According to DFT (r2SCAN), hexagonal Ti5Si3 in P6_3/mcm (remark: not checked against measurements; uses lower magnetic states in which it wasn't relaxed) has a Schottky defect formation energy per formula unit, non-interacting defects of 19.79 eV, an energy to form two complementary antisites, unbound and far apart of 5.17 eV, a Ti Frenkel pair formation energy for well-separated defects of 5.62 eV and a Si Frenkel pair formation energy for well-separated defects of 3.75 eV.

According to RPBE, hexagonal Zr4Al3 in P6/mmm (remark: not checked against measurements) has a Schottky defect formation energy per formula unit, non-interacting defects of 13.87 eV, an energy to form two complementary antisites, unbound and far apart of 2.83 eV, a Zr Frenkel pair formation energy for well-separated defects of 6.94 eV and an Al Frenkel pair formation energy for well-separated defects of 5.85 eV.

According to DFT (r2SCAN), cubic AuAl2 in Fm-3m (remark: not checked against measurements) has a Schottky defect formation energy per formula unit, non-interacting defects of 5.34 eV, an energy to form two complementary antisites, unbound and far apart of 2.82 eV, an Au Frenkel pair formation energy for well-separated defects of 3.70 eV and an Al Frenkel pair formation energy for well-separated defects of 3.06 eV.

According to DFT (r2SCAN), orthorhombic CaSi in Cmcm (remark: not checked against measurements; uses lower magnetic states in which it wasn't relaxed) has a Schottky defect formation energy per formula unit, non-interacting defects of 2.81 eV, an energy to form two complementary antisites, unbound and far apart of 5.74 eV, a Ca Frenkel pair formation energy for well-separated defects of 5.26 eV and a Si Frenkel pair formation energy for well-separated defects of 3.97 eV.

According to RPBE, cubic RuSi in Pm-3m (remark: not checked against measurements) has a Schottky defect formation energy per formula unit, non-interacting defects of 1.32 eV, an energy to form two complementary antisites, unbound and far apart of 6.89 eV, a Ru Frenkel pair formation energy for well-separated defects of 8.10 eV and a Si Frenkel pair formation energy for well-separated defects of 6.34 eV.

According to DFT (PBEsol), tetragonal LaSi2 in I4_1/amd (remark: not checked against measurements) has a Schottky defect formation energy per formula unit, non-interacting defects of 2.97 eV, an energy to form two complementary antisites, unbound and far apart of 7.06 eV, a La Frenkel pair formation energy for well-separated defects of 8.43 eV and a Si Frenkel pair formation energy for well-separated defects of 3.32 eV.

At the DFT (PBEsol) level, tetragonal Re2Al in I4/mmm (remark: not checked against measurements) shows a Schottky defect formation energy per formula unit, non-interacting defects of 8.44 eV, an energy to form two complementary antisites, unbound and far apart of 2.82 eV, a Re Frenkel pair formation energy for well-separated defects of 10.93 eV and an Al Frenkel pair formation energy for well-separated defects of 10.39 eV.

According to DFT (r2SCAN), tetragonal CuAl2 in I4/mcm (remark: not checked against measurements) has a Schottky defect formation energy per formula unit, non-interacting defects of 3.28 eV, an energy to form two complementary antisites, unbound and far apart of 1.36 eV, a Cu Frenkel pair formation energy for well-separated defects of 2.07 eV and an Al Frenkel pair formation energy for well-separated defects of 3.43 eV.